an isolated pair of neutral Ti and Ru atoms, lowest electronic state found, relative to the separate atoms by scalar-relativistic r2SCAN (remark: not checked against measurements) → E_int at R = 0.6 Å 931.0 eV, E_int at R = 0.7 Å 525.1 eV, E_int at R = 0.8 Å 293.4 eV
an isolated pair of neutral Cs and Hf atoms, lowest electronic state found, relative to the separate atoms by scalar-relativistic CCSD(T) (remark: not checked against measurements; lacks spin-orbit coupling, which matters here) → E_int at R = 2 Å 7.764 eV, E_int at R = 2.4 Å 1.760 eV, E_int at R = 2.6 Å 0.793 eV, E_int at R = 2.8 Å 0.300 eV, E_int at R = 3 Å 0.045 eV
isolated neutral Mo–Tl atom pair, lowest electronic state found, relative to the separate atoms by scalar-relativistic r2SCAN (remark: not checked against measurements; lacks spin-orbit coupling, which matters here) → E_int at R = 1.1 Å 183.6 eV, E_int at R = 1.2 Å 121.7 eV, E_int at R = 1.3 Å 82.23 eV, E_int at R = 1.4 Å 56.01 eV, E_int at R = 1.5 Å 37.70 eV, E_int at R = 1.6 Å 25.21 eV
isolated neutral Be–Ni atom pair, lowest electronic state found, relative to the separate atoms by scalar-relativistic Hartree-Fock (remark: not checked against measurements) → E_int at R = 0.35 Å 635.9 eV, E_int at R = 0.4 Å 452.2 eV, E_int at R = 0.45 Å 331.9 eV, E_int at R = 0.5 Å 247.8 eV, E_int at R = 0.6 Å 140.2 eV, E_int at R = 0.7 Å 80.87 eV
isolated neutral C–Lu atom pair, lowest electronic state found, relative to the separate atoms by scalar-relativistic Hartree-Fock (remark: not checked against measurements) → E_int at R = 1.1 Å 24.97 eV, E_int at R = 1.2 Å 15.29 eV, E_int at R = 1.3 Å 9.462 eV, E_int at R = 1.4 Å 5.738 eV, E_int at R = 1.5 Å 3.241 eV, E_int at R = 1.6 Å 1.394 eV
isolated neutral N–Hg atom pair, lowest electronic state found, relative to the separate atoms by scalar-relativistic LDA (remark: not checked against measurements) → E_int at R = 1.1 Å 36.29 eV, E_int at R = 1.2 Å 21.74 eV, E_int at R = 1.3 Å 12.71 eV, E_int at R = 1.4 Å 7.166 eV, E_int at R = 1.5 Å 3.847 eV, E_int at R = 1.6 Å 1.934 eV
isolated neutral K–Co atom pair, lowest electronic state found, relative to the separate atoms by scalar-relativistic ωB97M-V (remark: not checked against measurements) → E_int at R = 0.2 Å 9682.2 eV, E_int at R = 0.25 Å 6025.0 eV, E_int at R = 0.3 Å 3887.9 eV, E_int at R = 0.35 Å 2602.2 eV, E_int at R = 0.4 Å 1814.7 eV, E_int at R = 0.45 Å 1316.4 eV
isolated neutral Ge–Kr atom pair, lowest electronic state found, relative to the separate atoms by scalar-relativistic CCSD(T) (remark: not checked against measurements) → E_int at R = 1.4 Å 29.64 eV, E_int at R = 1.5 Å 20.29 eV, E_int at R = 1.6 Å 13.92 eV, E_int at R = 1.8 Å 6.593 eV, E_int at R = 2 Å 3.121 eV, E_int at R = 2.2 Å 1.445 eV
isolated neutral Ga–Te atom pair, lowest electronic state found, relative to the separate atoms by scalar-relativistic LDA (remark: not checked against measurements; the basis may hold a barely bound electron too tightly) → E_int at R = 0.4 Å 4604.7 eV
isolated neutral Li–Al atom pair, lowest electronic state found, relative to the separate atoms by scalar-relativistic PBE0 (remark: not checked against measurements) → E_int at R = 0.6 Å 88.57 eV, E_int at R = 0.7 Å 53.98 eV, E_int at R = 0.8 Å 34.31 eV, E_int at R = 0.9 Å 22.84 eV, E_int at R = 1 Å 15.88 eV, E_int at R = 1.1 Å 11.44 eV
isolated neutral Ne–Sc atom pair, lowest electronic state found, relative to the separate atoms by scalar-relativistic r2SCAN (remark: not checked against measurements) → E_int at R = 0.9 Å 69.76 eV, E_int at R = 1 Å 47.41 eV, E_int at R = 1.1 Å 31.96 eV, E_int at R = 1.2 Å 21.08 eV, E_int at R = 1.3 Å 13.64 eV, E_int at R = 1.4 Å 8.707 eV
isolated neutral C–Sr atom pair, lowest electronic state found, relative to the separate atoms by scalar-relativistic ωB97M-V (remark: not checked against measurements) → E_int at R = 0.125 Å 10663.8 eV, E_int at R = 0.15 Å 7689.5 eV, E_int at R = 0.2 Å 4459.3 eV, E_int at R = 0.25 Å 2888.6 eV, E_int at R = 0.3 Å 1961.8 eV, E_int at R = 0.35 Å 1351.5 eV
an isolated pair of neutral Sn and Re atoms, lowest electronic state found, relative to the separate atoms by scalar-relativistic ωB97M-V (remark: not checked against measurements) → E_int at R = 0.4 Å 8239.0 eV, E_int at R = 0.45 Å 5695.6 eV, E_int at R = 0.5 Å 4062.8 eV, E_int at R = 0.6 Å 2220.0 eV, E_int at R = 0.7 Å 1271.7 eV, E_int at R = 0.8 Å 747.4 eV
isolated neutral Ne–Ba atom pair, lowest electronic state found, relative to the separate atoms by scalar-relativistic ωB97M-V (remark: not checked against measurements; the basis may hold a barely bound electron too tightly) → E_int at R = 0.35 Å 2795.3 eV
isolated neutral Ne–Zn atom pair, lowest electronic state found, relative to the separate atoms by scalar-relativistic Hartree-Fock (remark: not checked against measurements) → E_int at R = 1.6 Å 3.714 eV, E_int at R = 1.8 Å 2.006 eV, E_int at R = 2 Å 1.180 eV, E_int at R = 2.2 Å 0.723 eV, E_int at R = 2.4 Å 0.449 eV, E_int at R = 2.6 Å 0.278 eV
isolated neutral Mo–Sb atom pair, lowest electronic state found, relative to the separate atoms by scalar-relativistic PBE0 (remark: not checked against measurements) → E_int at R = 0.8 Å 607.0 eV, E_int at R = 0.9 Å 378.8 eV, E_int at R = 1 Å 246.5 eV, E_int at R = 1.1 Å 164.0 eV, E_int at R = 1.2 Å 110.0 eV, E_int at R = 1.3 Å 74.03 eV
isolated neutral Sc–Bi atom pair, lowest electronic state found, relative to the separate atoms by scalar-relativistic MP2 (remark: not checked against measurements; lacks spin-orbit coupling, which matters here) → E_int at R = 1.1 Å 136.4 eV, E_int at R = 1.2 Å 93.30 eV, E_int at R = 1.3 Å 64.08 eV, E_int at R = 1.4 Å 43.53 eV, E_int at R = 1.5 Å 29.06 eV, E_int at R = 1.6 Å 20.24 eV
isolated neutral Nb–W atom pair, lowest electronic state found, relative to the separate atoms by scalar-relativistic MP2 (remark: not checked against measurements; lacks spin-orbit coupling, which matters here) → E_int at R = 1.1 Å 124.2 eV, E_int at R = 1.2 Å 71.86 eV, E_int at R = 1.3 Å 39.44 eV
isolated neutral Ca–Rb atom pair, lowest electronic state found, relative to the separate atoms by scalar-relativistic r2SCAN (remark: not checked against measurements) → E_int at R = 1.2 Å 69.41 eV, E_int at R = 1.3 Å 49.21 eV, E_int at R = 1.4 Å 35.39 eV, E_int at R = 1.5 Å 25.69 eV, E_int at R = 1.6 Å 18.75 eV, E_int at R = 1.8 Å 10.24 eV
isolated neutral Co–Bi atom pair, lowest electronic state found, relative to the separate atoms by scalar-relativistic LDA (remark: not checked against measurements; lacks spin-orbit coupling, which matters here) → E_int at R = 1 Å 190.5 eV, E_int at R = 1.1 Å 120.5 eV, E_int at R = 1.2 Å 75.39 eV, E_int at R = 1.3 Å 47.30 eV, E_int at R = 1.4 Å 29.48 eV, E_int at R = 1.5 Å 17.44 eV
isolated neutral F–Cr atom pair, lowest electronic state found, relative to the separate atoms by scalar-relativistic Hartree-Fock (remark: not checked against measurements) → E_int at R = 0.9 Å 51.87 eV, E_int at R = 1 Å 33.11 eV, E_int at R = 1.1 Å 20.01 eV, E_int at R = 1.2 Å 10.79 eV, E_int at R = 1.3 Å 4.663 eV, E_int at R = 1.4 Å 0.811 eV
isolated neutral As–Zr atom pair, lowest electronic state found, relative to the separate atoms by scalar-relativistic Hartree-Fock (remark: not checked against measurements) → E_int at R = 1.3 Å 48.83 eV, E_int at R = 1.4 Å 32.64 eV, E_int at R = 1.5 Å 21.58 eV, E_int at R = 1.6 Å 14.16 eV, E_int at R = 1.8 Å 5.534 eV, E_int at R = 2 Å 1.509 eV
isolated neutral Al–Os atom pair, lowest electronic state found, relative to the separate atoms by scalar-relativistic r2SCAN (remark: not checked against measurements; lacks spin-orbit coupling, which matters here) → E_int at R = 0.9 Å 177.4 eV, E_int at R = 1 Å 111.1 eV, E_int at R = 1.1 Å 69.84 eV, E_int at R = 1.2 Å 44.37 eV, E_int at R = 1.3 Å 28.50 eV, E_int at R = 1.4 Å 17.64 eV
isolated neutral Na–Sn atom pair, lowest electronic state found, relative to the separate atoms by scalar-relativistic Hartree-Fock (remark: not checked against measurements) → E_int at R = 1.2 Å 41.52 eV, E_int at R = 1.3 Å 27.85 eV, E_int at R = 1.4 Å 19.20 eV, E_int at R = 1.5 Å 13.55 eV, E_int at R = 1.6 Å 9.701 eV, E_int at R = 1.8 Å 4.959 eV